First-principles data

r²SCAN+D3(BJ) run on rhombohedral cadmium chloride (space group R-3m) finished: lattice constant a = 3.838 Å, density = 4.087 g/cm³, mean distance to the nearest neighbour = 2.639 Å, mean distance from Cl to its 3 nearest neighbours = 2.639 Å; vs measured: CdCl2 (hexagonal, R-3m): density 4.05 g/cm³
PBEsol+D3(BJ) run on orthorhombic CaCdCu4O6 (space group Pmm2), (100) biaxial strain, ε_∥ = +3%, ε_⊥ = 0 finished: density of states within about 0.4 eV of the Fermi level = 0.307 states/eV per atom
HSE06 run on calcite calcium carbonate (space group R-3c) finished: calculated smallest direct gap = 7.283 eV
HSE12s+SOC run on orthorhombic Cs2KNaOAt2 (space group Immm) finished: shear modulus (Hill average) = 4.11 GPa, Young's modulus (Hill average) = 11.01 GPa, highest zone-centre vibration of the computed cell = 283.8 cm⁻¹, Poisson's ratio (Hill average) = 0.340, longitudinal speed of sound in a polycrystal = 1.941 km/s, transverse speed of sound in a polycrystal = 0.956 km/s
HSE06 run on Zr6PtAg (space group Pm-3) finished: density of states within about 0.2 eV of the Fermi level = 0.598 states/eV per atom
PBEsol run on orthorhombic La2YHf (space group Pmmm) finished: density of states within about 0.2 eV of the Fermi level = 1.208 states/eV per atom, mean Fermi velocity = 3.294 10⁵ m/s, shear modulus (Hill average) = 25.86 GPa, Young's modulus (Hill average) = 64.80 GPa, Drude plasma energy (mean over directions) = 4.250 eV, resistivity times mean free path, ρλ (mean over directions) = 11.75 10⁻¹⁶ Ω m²
rVV10 run on monoclinic ordered CaOBr0.25Cl0.75 (space group Cm) finished: hole mass (harmonic mean over directions) = 2.399 m_e, highest zone-centre vibration of the computed cell = 818.9 cm⁻¹, energy of mixing from CaOCl and CaOBr in the C2/m structure = 1.177 meV/atom
OFR2 run on triclinic Mg3Hf4Zr2N3 (space group P-1) finished: density of states within about 0.4 eV of the Fermi level = 0.549 states/eV per atom